Calculated properties

- tetragonal Ru2AuAl3 (space group P4/mmm, tetragonal), partner: Fe(001): PBEsol interfacial work of adhesion W_a to (001)-oriented iron, computed with the PBEsol functional 2.89 J m⁻², wetting ratio W_ad/2γ with Fe(001) (PBEsol) 0.46